First-principles data

## Hf4AlB2Te (P-6m2)
MACE-MPA-0 (machine-learned potential) results
remark: without LO-TO splitting
highest optical phonon frequency at Γ: 424 cm-1

## Pb3SSeTe (I4mm)
HSE results
calculated band gap: 1.0 eV

## silver thallium sulfide (AgTlS2) (P-4m2)
MACE-MPA-0+D3(BJ) (machine-learned potential) results
heat of formation: -0.2 eV per atom

## ordered In0.2Ga0.4Al0.4Sb (I-4m2)
r2SCAN+D3(BJ)-ATM+SOC results
harmonic average of the effective mass of holes over crystal directions: 0.096 m0

## tungsten iridium germanide (WIrGe) (F-43m)
DFT-LDA results
heat of formation: 0.1 eV per atom

## MgHfO3 (Cmcm)
HSE results
calculated band gap: 5.0 eV

## Cd2Zn3O5 (Cm), +1.2% uniaxial strain along [100]
HSE results
cell volume per atom: 14 Å^3/atom

## RuNi8 (I4/mmm)
GGA-PBEsol results
lowest optical phonon frequency at Γ (imaginary shown as negative): 173.2 cm-1

## Ge3PO4F3 (P1)
r²SCAN results
heat of formation: -2.0 eV per atom

## niobium ruthenium silicide (NbRuSi) (P-6m2), +2% biaxial strain in the (10-10) plane
LDA (VWN) results
electronic DOS in a window of about ±0.2 eV centered on the Fermi energy: 0.561 states/eV per atom
⟨vF⟩: 5.020 10⁵ m/s

## copper nickel antimonide (CuNiSb2) (P-3m1)
GGA-PBEsol results
bulk resistivity at room temperature: 9 μΩ-cm

## hafnium germanate (HfGeO4) (Cmmm)
rSCAN results
calculated minimum direct band gap: 2.232 eV

## CaLaPtCu intermetallic (P3m1)
GGA-PBEsol results
heat of formation: -0.5 eV per atom

## ordered Sn0.25Si0.75 (P-6m2), on the lattice of GeSi3
r²SCAN results
mean distance to the closest neighbouring atom: 2.324 angstrom
Sn-site bond length averaged over the 4 nearest neighbours: 2.454 angstrom

## ordered Si0.5Ge0.5 (C2/c)
r2SCAN+rVV10 results
calculated band gap: 0.7 eV
lab value: Si0.5Ge0.5 (alloy, amorphous): optical gap 1.45 eV (film, hydrogenated a-Si,Ge:H, about 50 at.% Ge, glow discharge, Tauc plot)

## AgBi2PO6 (P2/m)
GGA-PBEsol results
heat of formation: -0.6 eV per atom